DFT results

compound	space group	system	method	remark	result
monoclinic CsKWO$_2$F$_4$	Cm	+3% biaxial strain in the (001) plane	PET-OMat-S (machine-learned potential)	doubtful: it relaxed to a cell whose proportions differ from the given one's by over 8%	elastic strain energy 3.744 meV atom⁻¹; ⟨σ$_∥$⟩ (tension positive) 0.822 GPa
tetragonal silver gallium sulfide	-	+2.4% uniaxial strain along [110]	GGA-PBEsol	-	elastic strain energy 2.537 meV atom⁻¹; uniaxial stress σ (positive in tension) 1.615 GPa
cubic ordered Mg$_{0.75}$Zn$_{0.25}$O	Pm$\bar{3}$m	-4.5% uniaxial strain along [111], other dimensions held	GGA-PBEsol	-	elastic strain energy 21.84 meV atom⁻¹; uniaxial stress σ (positive in tension) -15.99 GPa
tetragonal Sc$_6$CoNi$_3$Zn$_2$	I4mm	+1.6% biaxial strain in the (001) plane	MACE-MPA-0 (machine-learned potential)	-	elastic strain energy 4.146 meV atom⁻¹; ⟨σ$_∥$⟩ (tension positive) 2.459 GPa
monoclinic InAlBP$_3$	Cm	+2.4% uniaxial strain along [010]	PBEsol+D3	-	elastic strain energy 4.426 meV atom⁻¹; uniaxial stress σ (positive in tension) 3.132 GPa
rhombohedral CdAlSbSe	R3m	-1.2% biaxial strain in the (0001) plane	r²SCAN	-	elastic strain energy 2.926 meV atom⁻¹; ⟨σ$_∥$⟩ (tension positive) -1.287 GPa
orthorhombic ordered In$_{0.75}$Al$_{0.25}$P$_{0.75}$Sb$_{0.25}$	Pmm2	+3% biaxial strain in the (100) plane, other dimensions held	GGA-PBEsol	-	elastic strain energy 20.59 meV atom⁻¹; ⟨σ$_∥$⟩ (tension positive) 3.940 GPa
rhombohedral ZrS$_2$ (zirconium disulfide)	R$\bar{3}$m	+2% biaxial strain in the (0001) plane	rev-vdW-DF2	-	elastic strain energy 8.406 meV atom⁻¹; ⟨σ$_∥$⟩ (tension positive) 2.873 GPa
rhombohedral ordered PbSe$_{0.5}$Te$_{0.5}$	R$\bar{3}$m	-3% biaxial strain in the (0001) plane	CHGNet 0.3.0 (machine-learned potential)	-	elastic strain energy 3.577 meV atom⁻¹; ⟨σ$_∥$⟩ (tension positive) -0.651 GPa
cubic Ca$_3$AlO	Pm$\bar{3}$m	-1% uniaxial strain along [110]	SOGGA	doubtful: the k-mesh, or the interpolation on it, may be too coarse	elastic strain energy 0.754 meV atom⁻¹; uniaxial stress σ (positive in tension) -0.976 GPa
orthorhombic Sn$_2$OFBr	Cmme	+1.8% shear strain between [010] and [001]	mBEEF	-	elastic strain energy -3.455 meV atom⁻¹; τ -0.301 GPa
rhombohedral InAlS$_3$	R3c	-1.5% uniaxial strain along [0001]	PET-OMat-S (machine-learned potential)	-	elastic strain energy 1.400 meV atom⁻¹; uniaxial stress σ (positive in tension) -1.378 GPa